crystal; space group; functional; result
B5AlN4P2; R3, #146; DFT-r2SCAN; theoretical lowest direct bandgap 2.938 eV
Al2Ir2FeMnTa2; P-4m2, #115; DFT (LDA); "average DOS within approximately ±0.2 eV of the Fermi level 0.267 states/eV per atom; spin polarization around the Fermi energy 60.21 %; arithmetic mean of the Voigt and Reuss shear moduli 109.2 GPa; Hill Young's modulus E_H 287.6 GPa; c11 416.5 GPa; c12 166.3 GPa"